1. TlCa2SbTe4 (space group P2_1/m, no. 11): r2SCAN+rVV10 formation energy -1.05 eV/atom
2. CsThCuAu3 (space group P3m1, no. 156): r2SCAN formation energy -0.41 eV/atom
3. ThZr3 (space group Pm-3m): r2SCAN+rVV10 formation energy 0.09 eV/atom
4. HgCrO4 (space group I4_1/amd, no. 141): r2SCAN+rVV10 formation energy -1.31 eV/atom
5. Tl4CaI2Br4 (space group P4/mnc, no. 128): r2SCAN+rVV10 formation energy -1.20 eV/atom
6. Ir3ZnIn2 (space group P-3m1, no. 164): PBEsol formation energy -0.07 eV/atom
7. ScTiB2Cl2 (space group P3m1, no. 156): PBEsol formation energy -1.43 eV/atom
8. GaSbO4 (space group P2_12_12, no. 18): HSE06 formation energy -1.62 eV/atom
9. RbSbF6 (space group R-3, no. 148): r2SCAN formation energy -2.79 eV/atom
10. BaBeAs2 (space group I4/mmm, no. 139): r2SCAN+rVV10 formation energy -0.82 eV/atom
11. K2SnI4 (space group C2/m, no. 12): r2SCAN+rVV10 formation energy -1.16 eV/atom
12. Ru2TiGe (space group Fm-3m, no. 225): PBE formation energy -0.68 eV/atom
13. SrPdGe3 (space group I4mm, no. 107): r2SCAN formation energy -0.56 eV/atom
14. orthorhombic PbO: r2SCAN formation energy -1.22 eV/atom; vs observed: formation enthalpy -217 kJ/mol (β, orthorhombic)
15. Ba3GeTeF5 (space group P-3m1, no. 164): r2SCAN+rVV10 formation energy -3.30 eV/atom
16. Ti5SiSb2 (space group I4/mcm, no. 140): r2SCAN formation energy -0.70 eV/atom